Computed values

Task: estimate the r2SCAN on HSE06 geometries result for La on Zr's site next to interstitial H in ZrSiO4 [I41/amd] (charge -1, spin 1/2, about C1 symmetry, nucleus: Zr with 8 O at 2.15 to 2.36 Å, with the most spin) (remark: hardly checked against measurements for such a metal; this charge is never the stable one; much of the isotropic part may be the PAW potential's error; the isotropic part is numerically unsure by about 3 MHz; the orbital term is left out, and may be large; the isotropic part lacks core polarization; in a test radical the isotropic part was over 25% off the all-electron value).
Answer: isotropic ⁹¹Zr HFCC 169 MHz

Q: What does r2SCAN on HSE06 geometries give for Cl on O's site next to interstitial F in monoclinic ZrO2 [P21/c] (charge -1, spin 1/2, on the O site with 3 Zr at a mean 2.09 Å, about C1 symmetry, nucleus: Zr with 7 O at 2.05 to 2.28 Å, 5.63 Å from the atom with the most spin) (remark: hardly checked against measurements for such a metal; much of the isotropic part may be the PAW potential's error; the isotropic part is numerically unsure by about 3 MHz; the orbital term is left out, and may be large; the isotropic part lacks core polarization; in a test radical the isotropic part was over 25% off the all-electron value)?
A: The isotropic ⁹¹Zr HFCC is -4.16 MHz.